First-principles data

Calculations on tBuOH adsorbed on bare TiN(100) (coverage 0.86 per nm², intact) with r²SCAN+rVV10 yield a shortest interfacial O-Ti bond, adsorbate O to substrate Ti of 2.28 Å, a largest C-O bond length change, adsorbed minus free molecule of 0.019 Å and a largest O-H bond length change, adsorbed minus free molecule of 0.010 Å.